Calculated properties

RuCo2TiSi8 (Pmmm) | LDA | density of states within about 0.4 eV of the Fermi level: 0.369 states/eV per atom
trigonal ReMo2SnS8 (P3m1) | PBE+D3(BJ) | density of states within about 0.4 eV of the Fermi level: 0.262 states/eV per atom
MnWO4 (Cmmm), no spin | PBE | density of states within about 0.4 eV of the Fermi level: 0.781 states/eV per atom
orthorhombic Mo2C, at 5 GPa | LDA | density of states within about 0.4 eV of the Fermi level: 0.542 states/eV per atom
monoclinic Al6CuAuHf4 (C2/m), +1% equibiaxial strain in (001) | PBEsol | density of states within about 0.4 eV of the Fermi level: 0.651 states/eV per atom | energy relative to the unstrained cell: 2.925 meV/atom | mean in-plane stress, positive in tension: 2.848 GPa
tetragonal Nb2ZrPb3O9 (P4mm), [001] axis strained uniaxially by +1.6% | PBEsol | density of states within about 0.4 eV of the Fermi level: 0.292 states/eV per atom | energy relative to the unstrained cell: 2.215 meV/atom | uniaxial stress, positive in tension: 3.182 GPa
tetragonal Sb (I41/amd) | LDA | density of states within about 0.4 eV of the Fermi level: 0.547 states/eV per atom
Hf3Ti2MoN6 (Pm) | PBEsol | density of states within about 0.4 eV of the Fermi level: 0.370 states/eV per atom
orthorhombic GaSb (Pmmn), fixed InSb cell | PBE | density of states within about 0.4 eV of the Fermi level: 0.529 states/eV per atom | highest zone-centre vibration of the computed cell: 88.54 cm⁻¹
monoclinic Nb2TaC3 (C2/m), ordered, space group C2/m, 44% unlike pairs | WC | density of states within about 0.4 eV of the Fermi level: 0.444 states/eV per atom
orthorhombic Al7CoW4 (Imm2) | PBE | density of states within about 0.4 eV of the Fermi level: 0.641 states/eV per atom
Hf2Zr2Ti3N7 (R3m), +1.5% biaxial strain in the (0001) plane, other dimensions held | r2SCAN+rVV10 | density of states within about 0.4 eV of the Fermi level: 0.347 states/eV per atom
hexagonal TlMn3Te3 (P63/m) | LDA | density of states within about 0.4 eV of the Fermi level: 0.685 states/eV per atom | spin polarisation near the Fermi level: 60.76 % | largest spin moment on one atom: 1.171 μB
monoclinic Ti3WS3Se5 (Pm), +2.25% equibiaxial strain in (001) | PBEsol | density of states within about 0.4 eV of the Fermi level: 0.529 states/eV per atom
tetragonal Pd3Co2Si10 (I4/mmm), under biaxial strain of +1.6% in the (001) plane, other dimensions fixed | vdW-DF | density of states within about 0.4 eV of the Fermi level: 0.357 states/eV per atom | energy relative to the unstrained cell: 5.487 meV/atom | mean in-plane stress, positive in tension: 3.302 GPa
orthorhombic FeHgBaAs2 (F222) | PBE (remark: doubtful) | density of states within about 0.4 eV of the Fermi level: 0.719 states/eV per atom
rhombohedral WTa2HfC4 (R3m), under biaxial strain of -3% in the (0001) plane, other dimensions fixed | r²SCAN | density of states within about 0.4 eV of the Fermi level: 0.275 states/eV per atom | energy relative to the unstrained cell: 53.30 meV/atom | mean in-plane stress, positive in tension: -26.96 GPa
tetragonal Sn3HfSe8 (P-4m2) | r²SCAN | density of states within about 0.4 eV of the Fermi level: 0.194 states/eV per atom
HfTi5C3N3 (Pm), +3% shear strain between [001] and [010] | WC | density of states within about 0.4 eV of the Fermi level: 0.309 states/eV per atom | energy relative to the unstrained cell: 5.898 meV/atom | shear stress: 6.275 GPa
BaLaCuBO5 (P4bm) | optB88-vdW | density of states within about 0.4 eV of the Fermi level: 0.105 states/eV per atom
orthorhombic Ni3C (Pnma), [001] axis strained uniaxially by +3.6% | rSCAN | density of states within about 0.4 eV of the Fermi level: 0.665 states/eV per atom
rhombohedral Ir3WO8 (R-3) | PBEsol | density of states within about 0.4 eV of the Fermi level: 0.320 states/eV per atom
orthorhombic Ni3B (Pnma), at 12 GPa | LDA | density of states within about 0.4 eV of the Fermi level: 0.778 states/eV per atom
hexagonal WS3 (P6/mmm) | PBEsol | density of states within about 0.4 eV of the Fermi level: 0.523 states/eV per atom